Calculated properties

dissociation of [InF2(H2O)4]⁺ into [InF2(OH)(H2O)3] and H⁺ in aqueous solution by ωB97M-V/SMD//B3LYP-D4 with no outer waters and a literature proton hydration energy (remark: this method missed its lab check; the method's mean absolute error on like measurements is 4.1 log units; a structure keeps a stray imaginary mode) => pKa at 25 °C 2.6, standard Gibbs energy of reaction at 25 °C 14.8 kJ/mol
Al(CH3)3Br* + ScBr2* → Al(CH3)2Br* + Sc(CH3)Br2* on Al3Sc(111) (Al/Sc termination) by optB88-vdW//rev-vdW-DF2 (remark: this method puts whole depositions too far uphill; an adsorbate has partly split) => reaction energy (each species adsorbed separately) -0.61 eV
an O vacancy in amorphous InGaZnO4 of low density (5.24 g/cm³), 168-atom sample no. 5 by r2SCAN + transition-state theory (remark: a learned potential made the glass; not checked against measurements; corrected for the glass's own relaxation) => activation energy of the defect's diffusivity (charge +2, 100 to 400 °C) 2.03 eV, log10 of the diffusivity's Arrhenius prefactor in cm²/s (charge +2, 100 to 400 °C) 0.3
unsupported (011) nanosheet comprising 8 cationic layers of orthorhombic Pca21-Hf0.5Zr0.5O2, polar c axis, layer-by-layer Hf/Zr ordering, coverage of 1 H2O on each face with 1 H⁺ relocated from the positive to the negative face, both per 37 Å² by r2SCAN+rVV10 (remark: not checked against measurements) => mean bond length of O bound to 2 cations (at the polarization's positive face) 1.99 Å, mean Bader charge of O bound to 2 cations (at the polarization's positive face) -1.25 e, mean bond length of O bound to 3 cations (at the polarization's positive face) 2.10 Å, mean Bader charge of O bound to 3 cations (at the polarization's positive face) -1.30 e, mean bond length of OH bound to 1 cation (at the polarization's positive face) 1.93 Å, mean Bader charge of OH bound to 1 cation (at the polarization's positive face) -0.63 e
amorphous HfO2/amorphous InGa3Zn2O8 heterostructure, O atom (bonded to 3 Hf at 2.10 to 2.12 Å; 1.7 Å into the amorphous HfO2 from the interface) in a stack by HSE06 (remark: one small model of the interface) => intrinsic-atomic-orbital (IAO) charge of O (ground state) -0.78 e
overlayer of H atoms on C49-TiSi2(021) (Si termination, a < c < b), slab cell with a surface area of 1.36 nm² by r2SCAN+rVV10//rev-vdW-DF2 (remark: not checked against measurements) => mean formation energy per adsorbate (0.7 per nm², against H2(g)) -0.52 eV, mean formation energy per adsorbate (2.2 per nm², against H2(g)) -0.49 eV, mean formation energy per adsorbate (3.7 per nm², against H2(g)) -0.46 eV, mean formation energy per adsorbate (11.1 per nm², against H2(g)) -0.28 eV, mean formation energy per adsorbate (13.3 per nm², against H2(g)) -0.27 eV, mean formation energy per adsorbate (14.7 per nm², against H2(g)) -0.26 eV
a-InGaZnO (In:Ga:Zn = 2:1:1), O atom (bonded to 4 In; 3.49 Å from the defect) at interstitial H (charge -1; as a hydroxyl; nearest metals Ga at 2.4 Å, In at 2.7 Å, In at 2.7 Å, In at 2.8 Å and In at 2.8 Å) by r2SCAN (remark: such values missed their lab check; a learned potential made the glass; metals trap two of the electrons, and in HSE06 such forms are almost never as stable as charge +1; the sign means little, as η is near 1) => quadrupole coupling C_Q of ¹⁷O 1.85 MHz, field-gradient asymmetry η 0.99
bare W(110), surface W atom (bonded to 10 W, and to S and F of the adsorbate; level with the adsorbate-free surface's top heavy atom) beside reacted SF6 (split into FS (on W) and 5 × F (on W)), coverage 0.88 per nm² by r2SCAN+rVV10 (remark: other products may be lower) => shortest bond length W-W 2.68 Å, longest bond length W-W 3.18 Å, bond length W-S (to the adsorbate) 2.41 Å, bond length W-F (to the adsorbate) 2.43 Å
gas-phase dissociative electron attachment e⁻ + AlH2(nBu) → AlH2 + nBu⁻ by CCSD(T)//ωB97X-D3(BJ) (remark: not checked against measurements) => thermochemical threshold energy at 0 K 3.32 eV
amorphous SiO2 slab bearing 4.1 OH per square nanometer of surface, band of the Si-H stretch of SiH3 bonded to O (the lower in wavenumber of 2 such; one mode per cell) at the reacting site before the step O-H* + O-SiH3* → (O)2SiH2* + H2 (earlier: SiH3(NiPr2) binds at O-H and loses NiPr2 as HNiPr2), 1.5 nm² per periodic cell by rev-vdW-DF2 (remark: one small patch, and a learned potential made the glass) => mean length of the stretching bonds 1.494 Å
aluminium nitride, N-on-Al antisite defect, charge -1, spin 1/2, about Cs symmetry, nucleus: N with 1 N at 1.45 Å and 3 Al at 1.92 to 2.06 Å, 1.45 Å from the atom with the most spin, mean of 2 alike by r2SCAN on HSE06 geometries => quadrupole coupling eQVzz/h of ¹⁴N 4.58 MHz, net spin on the atom (in its Voronoi cell) 0.107 electrons
electron-impact fragmentation of ZrH2Cl gas into the cation ZrHCl⁺ and the atomic anion H⁻ by CCSD(T)//ωB97X-D3(BJ) (remark: not checked against measurements; a structure keeps a stray imaginary mode) => thermochemical threshold energy at 0 K 9.47 eV
H-terminated Si(100)-(2×1), one H per dimer atom, etch step H(g) → H (on the site's own Si), with the surface's Ge-Si parted (the first reaction of H• near the Si-Si back bond of (*Ge)(*Si)(*SiH)SiH; Ge in place of one of the site's Si neighbours), 1.18 nm² slab cell by rev-vdW-DF2//r2SCAN+rVV10 (remark: not checked against measurements) => reaction energy (from the separated reactants to the product) -1.24 eV
near-interface trivalent silicon (two Si back bonds, one O back bond), SiO2 on Si(001), 1.2 Å into the Si from interface 1, total charge 0, reaction: Si• + NH3 → Si-NH2 + H by HISS (remark: one path at one site in one model; the released atom ends up bonded, not free; an end point may not be fully relaxed; the path dips below its end; not checked against measurements) => reaction energy (final less initial state) -0.19 eV
twin boundary on the (20-23) plane of WC-structure WC by r2SCAN => radius of the largest interstitial hole, to the nearest nucleus 1.90 Å
hydroxylated α-Al2O3(0001), with 15.3 bridging OH per nm², ordered monolayer of the aminosilane C6H17NSi (O-H* + R-SiMe2(NMe2) → O-SiMe2R* + HNMe2, R = ethyl), 2.04 molecules per nm², 2 per cell by optB88-vdW on rev-vdW-DF2 geometries (remark: not checked against measurements) => reaction energy per molecule (from the uncoated surface and the gas, negative if favourable) -0.75 eV